Simulation summary

## gaseous BMe3(PH3), name: trimethyl(phosphine)boron
ωB97M-V//ωB97X-D3(BJ) results
remark: not checked against measurements
IP_vert: 9.85 eV
adiabatic ionization energy: 8.71 eV

## gaseous WOF, name: fluorooxotungsten
ωB97X-D3(BJ) results
zero-point energy EZP: 0.114 eV

## CaPt2 [P63/mmc], r2SCAN structure
LAK results
resistivity–mean free path product for transport along a, constant-λ approximation: 20.3 ×10⁻¹⁶ Ω m²
ρ₀λ product along c (constant mean free path approximation): 24.6 ×10⁻¹⁶ Ω m²
resistivity times electron mean free path (same λ for all states, from the directional mean of the conductivity): 21.6 ×10⁻¹⁶ Ω m²

## reaction Ru(PhEt)(chd)* → Ru(chd)* + PhEt* on Ru(10-15), PhEt: ethylbenzene, chd: 1,3-cyclohexadiene
RPBE//rev-vdW-DF2 results
remark: this method puts whole depositions too far uphill; a bond is so stretched that an adsorbate may be little more than its pieces
ΔE_rxn (species adsorbed separately): -0.66 eV